Within r2SCAN meta-GGA, BaCsHg4 (P6/mmm, no. 191) is found to have a N(E_F) with SOC of 0.52 per eV per atom.

Within r2SCAN+rVV10, AlBi2Cs2K (Ibam, no. 72) is found to have a calculated minimum direct band gap with spin-orbit coupling of 0.55 eV.

Within r2SCAN meta-GGA, Li4TiSnO6 (C2) is found to have an energy separation ΔE to the next valence band of 0.03 eV.

LaIr2Ge2 (P4/nmm) was studied in r2SCAN meta-GGA, where its volume-normalized absorption cross section of a small nanosphere in water (400–700 nm) equals 17 μm²/μm³ and its volume-normalized absorption cross section of a small nanosphere in water (700–1350 nm) equals 5.5 μm²/μm³.